## Zr5FePb3 (P63/mcm)
r2SCAN results
atomic volume: 22.0 A^3/atom

## BaAg2TeSe4 (I222)
r²SCAN+rVV10 results
remark: elastically unstable
ρ: 5.83 g/cm³

## Ti4PTe5 (C2/m)
r2SCAN results
ε″ (interband, 3 eV): 13
ε″ (interband, 5 eV): 7.3

## Ba2NpSbS6 (P4/mmm)
r²SCAN+rVV10 results
size of the spin moment per neptunium atom with spin-orbit interaction included: 2.44 μB

## SrLuIO6 (P-31c)
r²SCAN shifted to the HSE06 gap results
n(E ⊥ c) at 589 nm: 1.84
refractive index along the c axis at 589 nm: 1.76

## La8Zn2In (C2/m)
r2SCAN results
real relative permittivity (n² − k²) at 633 nm: -11
absorptive part ε2 of the complex permittivity for 633 nm light: 23

## Sc4Bi3As (Cmmm)
HSE06 results
calculated Eg (with SOC): 0.00 eV

## Mo3Rh5 (Cmmm)
r2SCAN results
E_f: -0.17 eV atom⁻¹